Simulation summary

Within evGW0@PBEsol, Ge2SiN4 in I-42d (uniaxially strained by +1% along [001]) is found to have a calculated band gap of 4.52 eV.

MnAgIn2Te4 in I-42m (-3% biaxial strain in the (001) plane) was studied in HSEsol, where its calculated band gap equals 0.00 eV.

ordered Zn0.5Cd0.5Te in P-4m2 (uniaxially strained by -1.5% along [110]) was studied in rSCAN, where its calculated band gap equals 1.29 eV.

Within HSE06, Zr6MnSn2 in P-62m (at a pressure of 8 GPa) is found to have a calculated band gap of 0.00 eV.

Within HSE06, ordered Mg0.4Zn0.6Se in Imm2 (at the lattice parameters of Mg2Zn3S5) is found to have a calculated band gap of 3.47 eV.

SnSb2Te4 in R-3m (uniaxially strained by +0.75% along [1-100]) was studied in HSE06, where its calculated band gap equals 0.48 eV.

Within HSE12, Sn2Cd3S3Se2 in Imm2 is found to have a calculated band gap of 1.44 eV.

IrPb in P63/mmc was studied in HSE03, where its calculated band gap equals 0.00 eV.